Pd2Si in P-62m (stoichiometric crystal) was studied in r2SCAN + transition-state theory with r2SCAN vibrations (remark: this method missed its lab check on diffusion in compounds; the crystal distorts easily, so it may depend on the cell; a lower path may exist), where its E_a(Pd, ∥ c, 300 °C) for net transport, non-tracer equals 1.70 eV and its c-axis diffusion activation volume of Pd for net transport, not tracer diffusion equals 0.78 atomic volumes.

PdSi in Pnma, #62 (stoichiometric crystal) was studied in r2SCAN + transition-state theory with r2SCAN vibrations (remark: this method missed its lab check on diffusion in compounds; a lower path may exist), where its local Arrhenius slope at 300 °C, as an activation energy, of the net-transport (not tracer) diffusivity of Pd in the b direction equals 2.34 eV, its log₁₀(D_b / cm² s⁻¹) for net Pd transport at 100 °C (non-tracer) equals -33.2, its log₁₀(D_b / cm² s⁻¹) for net Pd transport at 300 °C (non-tracer) equals -22.2, its log₁₀(D_b / cm² s⁻¹) for net Pd transport at 400 °C (non-tracer) equals -19.1, its D_0 of Pd for net transport (not tracer), ∥ b equals 0.03 cm²/s and its activation volume of the non-tracer, net-transport diffusivity of Pd in the [010] direction equals 0.93 atomic volumes.

Pd2Al3 in P-3m1, #164 (stoichiometric crystal) was studied in PBEsol + transition-state theory with r2SCAN vibrations (remark: the same calculation in r2SCAN missed its lab check on diffusion in compounds; a lower path may exist), where its E_a of Pd net-transport diffusivity (not tracer) at 300 °C, ⊥ c equals 2.57 eV, its log10 D of Pd (D in cm²/s, net transport, not tracer) at 100 °C, perpendicular to the c axis equals -34.4, its log10 D of Pd (D in cm²/s, net transport, not tracer) at 300 °C, perpendicular to the c axis equals -22.3 and its log10 D of Pd (D in cm²/s, net transport, not tracer) at 400 °C, perpendicular to the c axis equals -18.9.